SG4 run on TaW4Mo5 (1 0 1) [P4/mmm], 12.4 Å thick finished: work function = 3.90 eV
DFT (r2SCAN) run on AlB2-type chromium diboride (10-11), 7.7 Å thick finished: net magnetization = 0.22 Bohr magnetons per atom
DFT (PBEsol) run on Co2CuPtNi3 [P-1] finished: density ρ = 11.62 g/cc, mean nearest-neighbour (NN) spacing = 2.456 Å, length of lattice vector a = 4.361 Å, unit-cell parameter b = 6.645 Å, lattice parameter c = 6.649 Å, mean bond length at the Pt site for 12-fold coordination = 2.536 Å
DFT (r2SCAN) run on Al4B2As3Sb3 [Cm], Bi_Sb center (site 2 of 3), 1 of 9 replaced finished: length of lattice vector a = 17.50 Å, unit-cell parameter b = 3.959 Å, lattice parameter c = 8.012 Å, average distance from the impurity site to its closest neighbour = 2.352 Å, relative change in mean atomic volume = 0.553 %
HSEsol run on Cr3Si-type Nb3Pt finished: density of states within about 0.4 eV of the Fermi energy = 0.857 states/eV per atom
r²SCAN+D3(BJ) run on NbSn3S8 [P2/m] finished: average spacing between neighboring layers = 5.880 Å
r²SCAN+D3(BJ)+SOC run on Sr2HfAlO6 [Fm-3m], V_Hf[0] center, 40-atom supercell, referenced to the pure elements finished: E_f = 18.58 eV
LAK run on Cs2PdSb2 [C2/c] finished: calculated largest Eg near the Fermi energy = 1.003 eV, calculated energy of the lowest unoccupied state relative to the highest occupied state = 1.003 eV
SevenNet-l3i5 (machine-learned potential) run on potassium hexafluoroosmate(V) [R-3], (11-20) surface, 11.3 Å thick finished: surface energy = 0.14 J/m²
TASK run on MgCdZnS3 [Imm2] finished: harmonic mean of the directional hole effective masses = 0.648 m_e
DFT (r2SCAN) run on Hf5NbB4 [P4/m] finished: density ρ = 12.01 g/cc, mean nearest-neighbour (NN) spacing = 2.276 Å, length of lattice vector a = 6.421 Å, lattice parameter c = 3.450 Å, mean bond length at the Nb site for 6-fold coordination = 2.738 Å, mean bond length at the Hf site for 6-fold coordination = 2.610 Å
hybrid DFT (HSE06) run on W2Mo4C5Si [P3m1], Ga_Si center, 1 of 4 replaced finished: substitution energy = 0.16 eV
DFT (PBEsol) run on delta-AuSn [P63/mmc], W substituting for Au, 1 in 16 finished: density of states within about 0.4 eV of the Fermi energy = 0.440 states/eV per atom
PET-OMAD-S (machine-learned potential) run on germanium selenide [R-3m], two-dimensional crystal, 1L (remark: doubtful: it includes the strain energy of another functional's geometry) finished: formation enthalpy = -0.11 eV atom⁻¹
DD-r²SCANH run on RbK3Au2P2 [Pm], neutral P vacancy (site 1 of 2), 32-atom cell finished: calculated largest Eg near the Fermi energy = 0.948 eV, net spin magnetic moment per cell = 1 μ_B, maximum site-projected spin moment = 0.026 μ_B
MS-B86bl run on A7 antimony, Cu_Sb center, 1 of 32 replaced finished: substitution energy = 1.03 eV